DFT results

Compound; Symmetry; Theory; Largest atomic moment [μB]; Magnetisation [T]; Size of the spin polarisation at Fermi level [%]; Lead of parallel spins over the best other order [meV per magnetic atom]
ytterbium manganese zinc antimonide (YbMnZnSb2); P3m1; r²SCAN; 4.18; 0.00; 0.0; -90.1